First-principles data

DFT (PBEsol) run on Sc3C2 (space group P-3m1) finished: wavenumber of the lowest-lying optical phonon at the Brillouin zone centre (negative if imaginary) = 132.2 cm-1